DFT results

C4H5N3Se [P-1], at 4.5 gigapascals
functional: LAK
calculated band gap E_g: 3.23 eV

InLa3Ba3O9 [R3]
functional: SevenNet-l3i5 (machine-learned potential)
elastic stiffness c44: 13.32 GPa
Poisson's ratio (Voigt–Reuss–Hill average): 0.366
longitudinal wave speed c_L in a polycrystal: 4.588 km s⁻¹
transverse acoustic velocity v_T in polycrystalline form: 2.108 km s⁻¹
θ_D from elastic constants: 263.9 K

titanous chloride (TiCl3), two-dimensional structure, uniaxial Δa/a_0 = +4%, with a the shortest lattice vector
functional: DFT (PBEsol)
work function Φ: 5.08 eV

COS [R3m], +2% biaxial strain in the (10-10) plane, other dimensions held
functional: rev-vdW-DF2
remark: doubtful
average electron effective mass: 2.02 m_0

Cd3Zn3S5Se [P1]
functional: DFT (PBEsol)
orientationally averaged effective hole mass (harmonic average): 0.350 m_0

PtSSe [P63mc]
functional: SCAN+rVV10
average volume per atom: 20.4 Å³/atom

Sc3InGaN5 [Imm2]
functional: DFT (r2SCAN)
enthalpy of formation: -1.30 eV atom⁻¹

Ag2GeS2Te [Cmc2_1]
functional: DFT (PBEsol)
orientationally averaged effective hole mass (harmonic average): 0.128 m_0

InSbF6 [C2/m], +1.5% uniaxial deformation along [100]
functional: DFT (PBEsol)
average volume per atom: 18.2 Å³/atom

Nb2VW3 [P4/mmm]
functional: MACE-MPA-0 (machine-learned potential)
enthalpy of formation: -0.04 eV atom⁻¹

NiHf2Si2 [C2/m]
functional: AM05
electronic DOS in a window of about ±0.2 eV centered on the Fermi energy: 0.545 states/eV per atom

C4H5N3O2 [P1], +1.5% uniaxial deformation along [100]
functional: PBEsol+D3(BJ)
calculated lowest direct band-gap energy E_dir: 2.428 eV